RPBE predicts that diffusion of the In<sub>Nb</sub>-V<sub>Nb</sub> complex in Nb (space group Im-3m) (path: the lowest for long-range travel) has a migration barrier of 0.66 eV. RPBE + harmonic transition-state theory on rescaled r2SCAN geometries and vibrations predicts that P<sub>i</sub> diffusion in ZrN (space group Fm-3m) (at rest P takes a site of N and pushes that atom out, under 1 bar of P2, as if the solution stayed dilute and no compound formed) (remark: not checked against measurements; the small cell strains the saddle, raising its energy) has a log10 of the permeability in atoms/(m s) (100 °C) of -84.3, a log10 of the permeability in atoms/(m s) (400 °C) of -38.7 and a log10 of the permeability in atoms/(m s) (800 °C) of -17.5. r2SCAN ΔSCF on r2SCAN+rVV10 geometries predicts that an S atom (bonded to 2 H, and to Hf of the surface) of intact adsorbed H2S on amorphous HfO<sub>2</sub> with 6.7 F atoms/nm² (coverage 0.84 per nm²) (remark: not checked against measurements; one small patch, and a learned potential made the glass; the surface is metastable, as it has a lower form) has a core-level S 2p3/2 binding-energy shift (relative to S bonded to 2 H in gaseous H2S) of 0.24 eV, an initial-state part of the S 2p3/2 shift (relative to S bonded to 2 H in gaseous H2S) of 1.68 eV and a final-state (screening) part of the S 2p3/2 shift (relative to S bonded to 2 H in gaseous H2S) of -1.44 eV. HSE06 ΔSCF on r2SCAN geometries predicts that Sc on the Ge site in rutile GeO<sub>2</sub> (charge -1, atom: O with 2 Ge at 1.84 Å and 1 Sc at 2.03 Å, 2.0 Å from the defect) (remark: such values missed their lab check) has a core-level O 1s binding-energy shift (relative to the perfect crystal) of -1.00 eV. rev-vdW-DF2 predicts that an adsorbed H atom on the Si-terminated CoSi<sub>2</sub>(111) surface precovered with 9.9 Cl atoms/nm² (1.12 nm² cell) (remark: the surface itself rearranges; the layer has a lower arrangement that the search missed; may include a further rebuilding of the surface) has a shortest bond from adsorbate H to surface Co of 1.52 Å and a shortest bond from adsorbate H to surface Si of 1.76 Å. DD-r2SCAN gives Ge on Ga's site next to Mn on Ga's site in wurtzite GaN (space group P63mc) (in its lowest form at each charge) (remark: the pair may not be bound; not checked against measurements) a relaxation volume (charge +2, Fermi level at the valence band top) of -0.1 Å³, a relaxation volume (charge +2, Fermi level at the conduction band bottom) of 11.9 Å³, a slope of the formation energy with tensile biaxial strain in the (001) plane (charge +2, Fermi level at the valence band top) of -95 meV/%, a slope of the formation energy with tensile strain under uniaxial stress along [100] (charge +2, Fermi level at the valence band top, minimum over orientations) of -70 meV/% and a slope of the formation energy with tensile strain under uniaxial stress along [100] (charge +2, Fermi level at the valence band top, maximum over orientations) of 3 meV/%. RPBE ΔSCF on r2SCAN+rVV10 geometries gives a C atom (bonded to 3 H and N; one of 6 alike) of intact adsorbed ZrCp(NMe2)3 on bare, distorted (100) surface of cubic TaN (coverage 0.65 per nm²) (remark: its lab check passed, but had no case like this; the thin slab distorts; the surface is metastable, as it has a lower form; the slab is probably too thin, so it may be 0.4 eV off) a core-level C 1s binding energy (from the Fermi level, calibrated to one measured line) of 286.02 eV. r2SCAN+rVV10//rev-vdW-DF2 predicts that SiHCl<sub>3</sub>* → SiCl<sub>3</sub>* + H* on Br-precovered, Si-terminated NbSi<sub>2</sub>(10-12) (6.5 Br/nm²) (1.53 nm² cell) (remark: the same calculation in rev-vdW-DF2 missed its lab check on clean surfaces' barriers; the barrier may be too high, as the path starts above the reactants' lowest state; the surface itself rearranges; the layer rearranges into a higher form than its reference, and a lower one may exist; the clean surface's value is doubtful) has an energy of the transition state less that on the clean surface, both relative to the gas of 1.34 eV. DFT-r2SCAN gives a Mg–N defect pair (Mg<sub>Ga</sub>–N<sub>O</sub>) in monoclinic Ga<sub>2</sub>O<sub>3</sub> (charge +3, at a 6-fold site of Ga and a 3-fold site of O, C1 symmetry, local vibrational mode: the 2nd highest of 2, an asymmetric O-N-O stretch) (remark: its lab check passed, but had no case like this) a harmonic wavenumber of 961 cm-1 and a harmonic wavenumber (¹⁵N in place of ¹⁴N at the defect's N) of 940 cm-1. RPBE//r2SCAN+rVV10 predicts that fluorinated anatase TiO2(101), with 5.2 terminal F and 5.2 bridging F per nm², after replacing 2.6 O per nm² by 2 F each (1.16 nm² cell) (remark: a rebuilt layer, which a real surface needn't reach) has a shift of the vacuum level from the unmodified surface (against the potential deep in the slab) of -0.06 eV. r2SCAN+rVV10 predicts that the reaction O-V(NMe2)3* → O-V(NMe2)(NMeCH2)* + HNMe2 (hydrogen transfer between ligands; following O-H* + V(NMe2)4 → O-V(NMe2)3* + HNMe2; the grafted V is bonded to one O of the surface) on α-cristobalite SiO2(101) with 4.9 single silanols per nm² (1.63 nm² cell) (remark: not checked against measurements; the reference surface isn't in its lowest form) has an activation barrier (from the start of the path) of 1.66 eV, a reverse barrier (from the adsorbed products) of 0.93 eV and an overall barrier (largest rise from any state to a later one, desorption included) of 1.69 eV. r2SCAN with a full core hole gives an O atom (neighbours In at 2.11 Å (which has 5 O), In at 2.16 Å (5 O), In at 2.26 Å (5 O), In at 2.52 Å (6 O)) in amorphous indium gallium zinc oxide with an atomic ratio of In:Ga:Zn = 3:1:1 (defect-free, quenched sample 8, 1 eV broadening, energy scale calibrated to ZnO's measured peak) (remark: such values missed their lab check; a learned potential made the glass) an onset of the O K-edge absorption (where the cross-section reaches 0.25 Mb) of 531.03 eV, a centroid of the O K-edge absorption (over 528 to 548 eV) of 538.07 eV, a peak energy of the O K-edge absorption (1st of 3 peaks) of 532.8 eV, a peak energy of the O K-edge absorption (2nd of 3 peaks) of 538.3 eV and a peak energy of the O K-edge absorption (3rd of 3 peaks) of 544.3 eV. RPBE ΔSCF on r2SCAN+rVV10 geometries gives a surface W atom (bonded to H and 10 W, and to B of the adsorbate; level with the adsorbate-free surface's top heavy atom; one of 2 alike) beside the adsorbed product of the step B2H6 → H* + B2H5* (B2H6 dissociates at its B-H bond) on bare W(110) slab (coverage 0.88 per nm²) (remark: its lab check passed, but had no case like this; the product may have lower forms) a core-level W 4f7/2 binding energy (from the Fermi level, calibrated to one measured line) of 31.19 eV and a core-level W 4f7/2 binding-energy shift (relative to the substrate's own line) of -0.20 eV. rev-vdW-DF2//r2SCAN+rVV10 predicts that the reaction O-H* + O-TaCl4* → (O)2TaCl3* + HCl (later ligand exchange; following O-H* + TaCl5 → O-TaCl4* + HCl; the grafted Ta is bonded to one O and one OH of the surface) on amorphous InGaZnO<sub>4</sub> with a surface OH density of 6.9 nm⁻² (1.16 nm² cell) (remark: r2SCAN+rVV10 missed its lab check on barriers; a lower path may exist; one patch of a glass that a learned potential made) has an activation barrier of 0.77 eV, a reverse barrier (from the adsorbed products) of 0.13 eV and an overall barrier (largest rise from any state to a later one, desorption included) of 0.81 eV. r2SCAN-D4/SMD//B3LYP-D4 gives H<sub>3</sub>PO<sub>4</sub>-promoted Si–O bond cleavage by water in the tin silicate cluster Si(OH)<sub>3</sub>-OSn(OH)<sub>3</sub> in aqueous solution (3 further explicit waters, etchant at 1 mol/L, associative path) (remark: this method missed its lab check; includes the metal's uptake of water; the metal may hold too few waters; forms with a further bridge, which can be much lower, were left out) a Gibbs energy of the reactant complex relative to the separated reactants (25 °C) of -63.7 kJ/mol and a Gibbs energy of the first intermediate relative to the separated reactants (adduct, 25 °C) of -7.3 kJ/mol. r2SCAN-D4/SMD//B3LYP-D4 gives the aqueous cleavage of the Si-O bond of Si(OSiH3)F2-OSiH3 (a cluster model of SiO2) by acid hydrolysis with H3O⁺ (4 further explicit waters, etchant at 1 mol/L, associative path) (remark: this method missed its lab check; the change with temperature is unreliable; probably too high, as the hydronium must stay beside the bond) a log10 of the Eyring rate per bond in s⁻¹ (80 °C, 1 mol/L of etchant) of 2.0 and a log10 of the Eyring rate per bond in s⁻¹ (160 °C, 1 mol/L of etchant) of 2.1. r2SCAN-D4/SMD//B3LYP-D4 predicts that the aqueous cleavage of the Sc-N bond of ScCl2(H2O)-NHSc(OH)2(H2O) (a cluster model of ScN) by OH⁻ (3 further explicit waters, etchant at 1 mol/L, hydrolysis) (remark: this method missed its lab check; includes the metal's uptake of water; the metal may hold too few waters; forms with a further bridge, which can be much lower, were left out) has a Gibbs energy of the reactant complex relative to the separated reactants (25 °C) of -119.9 kJ/mol, a Gibbs energy of the transition state relative to the separated reactants (Sc-N breaks and H transfer, 25 °C) of -75.4 kJ/mol and a Gibbs energy of the product complex relative to the separated reactants (25 °C) of -178.3 kJ/mol. r2SCAN-D4//ωB97X-D3(BJ) predicts that the gas-phase dissociation MnCp(CO)2(NH3) → MnCp(CO)2 + NH3 (remark: not checked against measurements; the double hybrid and the other functionals disagree; a ground state's spin is unsure) has a bond dissociation energy at 0 K of 1.19 eV. DFT-HSE06 predicts that an O vacancy with added 2 H near the interface of SiO2 on the polar faces of GaN (0.7 Å into the amorphous SiO2 from interface 1, the Ga face, (0001), of GaN against SiO2) (remark: one site in one model; this method missed its lab check) has a transition level above valence band of GaN (+2/0) of 1.88 eV. DFT-PBEsol predicts that the band of the Si-H stretch of SiH bonded to Ge and two Si (one mode per cell) beside the reacting site before the step GeH4(g) → GeH3* + H* (at two bonded surface atoms (bare Ge and bare Ge)) on Si(110) slab with H atoms on the remaining surface sites (1.3 nm² cell) (remark: not checked against measurements; rough, from few k-points) has an infrared intensity (per cell, summed over both in-plane directions) of 60 km/mol. transition-state theory with Eckart tunneling on PW6B95-D3(BJ)//ωB97X-D3(BJ) predicts that the gas-phase protolysis TiBr4 + PH3 → Ti(PH2)Br3 + HBr (remark: the same calculation in ωB97M-V missed its lab check on rates) has a log10 of the rate constant in cm³ molecule⁻¹ s⁻¹ (100 °C, high-pressure limit) of -33.0, a log10 of the rate constant in cm³ molecule⁻¹ s⁻¹ (200 °C, high-pressure limit) of -28.6, a log10 of the rate constant in cm³ molecule⁻¹ s⁻¹ (300 °C, high-pressure limit) of -25.8 and a log10 of the rate constant in cm³ molecule⁻¹ s⁻¹ (400 °C, high-pressure limit) of -23.7. HSE06 on r2SCAN geometries gives the F-43m CdTe host with arsenic incorporated at 6.25% of the tellurium lattice positions (9.0×10²⁰ cm⁻³) (periodic array of neutral dopants, at the undoped r2SCAN+rVV10 lattice, no spin-orbit coupling) (remark: not checked against measurements) a shift of the valence band edge on doping (aligned at the host's cores) of 0.134 eV, a spectral weight kept by the valence band edge of 95 %, a share of the valence band edge on As of 7.9 %, a shift of the conduction band edge on doping (aligned at the host's cores) of 0.012 eV, a spectral weight kept by the conduction band edge of 100 % and a share of the conduction band edge on As of 3.2 %. DFT-r2SCAN gives AlAs (space group F-43m) (under a constant hydrostatic pressure of 8 GPa, in shear on (111) along [11-2], other stresses relaxed, stress and strain counted from the hydrostatic state) a volume change (at 21% shear strain) of -1.6 %, a volume change (at 24.5% shear strain) of -2.2 %, a volume change (at 28% shear strain) of -2.9 %, a volume change (at 31.5% shear strain) of -3.8 %, a volume change (at 35% shear strain) of -4.7 % and a volume change (at 38.5% shear strain) of -5.8 %. DFT-PBEsol gives Au on Pt's site at the 1/2⟨110⟩ edge dislocation in Pt (space group Fm-3m) (Burgers vector 1/2⟨110⟩, line along ⟨112⟩, glide plane (111), one defect per 9.6 Å of line) (remark: the same calculation in r2SCAN missed its lab check in other metals) a binding energy to the dislocation (positive if they attract) of 0.29 eV.